DFT results

compound; space group; system; theory; remark; result
Pt3Ge2; Cmcm; Zr-on-Pt substitution (ZrPt) (10-fold site), 1 in 18; HISS; -; density of states within about 0.4 eV of the Fermi level 0.276 states/eV per atom
Nb2TaCN2; P3m1; B-on-C substitution (BC) (site 1 of 2), 1 in 8; SevenNet-l3i5 (machine-learned potential); -; substitution energy 0.06 eV
In2Ga2AsSb3; P3m1; (11-20) surface, 11.0 Å film; r²SCAN; -; "mean distance to the nearest neighbour 2.639 Å; distance between the film's outermost nuclei 9.836 Å; shortest distance between two atoms 2.436 Å"
MoWLa2C3; Cm; (010) slab, 5.1 Å film; rev-vdW-DF2; doubtful: it includes the strain energy of another functional's geometry; surface energy 1.83 J/m2